First-principles data

HISS run on SiO2 on Si0.5Ge0.5(001) strained to Si, Si dangling bond (backed by two Si and one Ge, a centre of the Pb family) near the interface, 0.9 Å into the Si0.5Ge0.5 from interface 1, total charge 0, reaction: Si-H + H′2 → Si-H′ + HH′ (remark: one path at one site in one model; the products have a lower arrangement; the same calculation in HSE06 missed its lab check) finished: product-state energy referenced to the isolated neutral passivated defect and gaseous H₂ = 0.20 eV